Simulation summary

At the DFT (LDA) level, the (001) surface plane of In (indium) (I-43d) (7.3 Å film) (remark: doubtful) shows an average DOS within approximately ±0.2 eV of the Fermi level of 0.484 states/eV per atom. At the DFT-r2SCAN level, a neutral Va_Mo center in titanium molybdenum nitride TiMoN₂ (P-6m2) (36-atom cell) shows an average DOS within approximately ±0.4 eV of the Fermi level of 0.414 states/eV per atom. At the DFT-PBEsol level, the (10-10) surface plane of hcp zinc (P6₃/mmc) (9.2 Å film) (remark: doubtful: it includes the strain energy of another functional's geometry) shows a surface energy σ of 0.9 J m-2. When Zn (P63/mmc) is measured, the mean surface energy is 0.83 J/m² (solid at melting point). According to DFT-PBEsol, the (11-20) surface of Hf2P2S (P-3m1) (7.5 Å film) has a mean nearest-neighbour (NN) spacing of 2.421 Å, a slab thickness between the outermost nuclei of 6.077 Å and a minimum interatomic distance of 2.263 Å.